Simulation summary

crystal  symmetry  system  theory  remark  highest Γ-point phonon frequency [cm^-1]  expt.
NbSe2  -  sheet  GFN1-xTB (tight binding)  without LO-TO splitting  266  -
Pt4GeSi3  R3m, no. 160  -  DFT-PBEsol  without LO-TO splitting  340  -
wurtzite BeO  P6_3mc, no. 186  -  DFT-PBEsol  without LO-TO splitting  871  highest zone-centre phonon 1097 cm⁻¹ (bromellite, Raman)
Na4Mg2CS2  P4/mmm, no. 123  -  PET-OMat-S (machine-learned potential)  without LO-TO splitting  370  -
HfTiSi4  Amm2, no. 38  -  SevenNet-0 (machine-learned potential)  without LO-TO splitting  359  -
SnMg3Hf4O12  Im-3, no. 204  -  MACE-MPA-0 (machine-learned potential)  without LO-TO splitting  733  -
Co3Pd  P-6m2, no. 187  -  EAM (force field)  without LO-TO splitting  301  -
Sc4GaN5  C2/m, no. 12  -  PET-OMat-S (machine-learned potential)  without LO-TO splitting  603  -